{"compound": "Ba2Pt4CuZn3", "space_group": "P-4m2", "method": "DFT (r2SCAN)", "absorption of a small sphere in water (400 to 700 nm) [μm²/μm³]": 19, "absorption of a small sphere in water (700 to 1350 nm) [μm²/μm³]": 5.9}
{"compound": "LiLa₂FeO₆", "space_group": "R3̄", "method": "r2SCAN+U shifted to the HSE06 gap", "refractive index at long wavelengths": 2.48, "electronic permittivity": 6.14, "refractive index at 589 nm": 2.70, "birefringence at long wavelengths": 0.024, "birefringence at 589 nm": 0.024, "Abbe number": 6.9}